r2SCAN+rVV10 predicts that the reaction PH3(g) → PH2* + H* (dissociative adsorption; PH2 goes to the Ga atom and H to the N atom) at two bonded surface atoms (bare Ga and bare N) on clean GaN(10-10) (1.32 nm² cell) has a Bader partial charge of the reacting gallium atom at the transition state of 1.54 e, a Bader partial charge of the reacting nitrogen atom at the transition state of -1.58 e, a Bader partial charge of the reacting phosphorus atom at the transition state of 0.96 e and a Bader partial charge of the reacting hydrogen atom at the transition state of 0.11 e.